Calculated properties

interstitial H at the interfaces of Si₃N₄ on both polar surfaces of Al₀.₂₅Ga₀.₇₅N, 2.0 Å into Al₀.₂₅Ga₀.₇₅N from interface 2, N face (000-1) of Al₀.₂₅Ga₀.₇₅N against Si₃N₄, bonded to 1 N at charge +1 and to 3 Al at charge -1 by HSE (remark: one site in one model; this method missed its lab check) → ε(+1/-1) − E_VBM, Al₀.₂₅Ga₀.₇₅N 3.17 eV, conduction band minimum of Al₀.₂₅Ga₀.₇₅N minus the (+1/-1) charge transition level 0.55 eV, thermodynamic transition level ε(+1/-1) relative to the valence band maximum of amorphous Si₃N₄ 2.71 eV, Ec − E(+1/-1), amorphous Si₃N₄ 1.74 eV
an O vacancy near the interface of SiO2 on the polar faces of Al0.25Ga0.75N, 1.0 Å into the amorphous SiO2 from interface 1, the metal face, (0001), of Al0.25Ga0.75N against SiO2, at a site bonded to 1 Al + 1 Si by HISS (remark: one site in one model; a metastable level in HSE06; includes a wider rearrangement of the stack; the same calculation in HSE06 missed its lab check) → ε(+2/+1) − E_VBM, Al₀.₂₅Ga₀.₇₅N 3.12 eV